With r2SCAN+D3(BJ), we obtain for HfS6SnTi (space group #8) a density of 4.579 g/cm³, a mean distance to the nearest neighbour of 2.469 Å, a lattice constant a of 13.18 Å, a lattice constant b of 3.565 Å, a lattice constant c of 8.614 Å and a β of the conventional cell of 105.6 °.
Experimentally, bulk PtCu3 (disordered fcc (A1), Fm-3m) has a band gap of 0 eV (metallic, no gap). With TM, we obtain for the (0001) surface of PtCu3 (space group P63/mmc) (4.2 Å film) a calculated band gap of 0.00 eV.
Calculations on the (010) BiCa2MgSb surface (space group #36) (8.7 Å film) with TASK yield an electron affinity of 1.81 eV.
Calculations on a neutral vacancy on the silicon sublattice in Co3Si (space group #221) (32-atom cell) with r2SCAN yield a density of states within about 0.4 eV of the Fermi level of 0.799 states/eV per atom, a spin polarisation near the Fermi level of -52.13 % and a largest spin moment on one atom of 1.677 μB.
Calculations on the (101) surface of V8Au (space group I4/mmm) (11.6 Å film) with r2SCAN yield a work function of 3.73 eV.
Calculations on a substitutional silicon impurity at the arsenic site (next to 1 As and 3 Pd) in As8IrPd3 (space group #148) (1 in 16) with PBEsol yield a density of states within about 0.4 eV of the Fermi level of 0.346 states/eV per atom.
Calculations on the (001) Cl4Cu2KLi surface (space group #23) (16.0 Å film) with HISS yield an electron affinity of 2.28 eV.
Calculations on the (001) Al3Si2Y2 surface (space group #12) (19.3 Å film) with LDA (remark: doubtful: it includes the strain energy of another functional's geometry) yield a surface energy of 1.56 J/m².